{"compound": "Y5Ir3", "space_group": "P4/ncc, No. 130", "method": "r²SCAN", "average volume per atom [Å3/atom]": 24}
{"compound": "CmBO3", "space_group": "R-3c, No. 167", "method": "r²SCAN", "largest atomic magnetic moment [Bohr magnetons]": 6.45, "saturation magnetic polarisation J_s [T]": 0.00, "ferromagnetic stabilization energy relative to the lowest competing magnetic order [meV per magnetic atom]": -6}
{"compound": "Cs3Cu6Ti2ReTe4Se8", "space_group": "P1", "method": "r²SCANh", "net magnetic moment μ [μ_B/atom]": 0.0}
{"compound": "HgZn3Te4", "space_group": "I-42m", "method": "r²SCAN", "density [g/cm^3]": 6.25, "energy above the lowest-energy combination of other phases [meV/atom]": 6, "cohesion energy [eV per atom]": 2.21}